Simulation summary

## monoclinic Zn₃TeS₂ in Cc, No. 9, Li_Zn, 4a site (0.04, 0.24, 0.5), most favorable growth conditions for the defect
r²SCAN with HSE06 band edges results
remark: further charges may be stable
formation energy at the VBM for charge state 0: 0.73 eV
formation energy at the VBM for charge state -1: 1.19 eV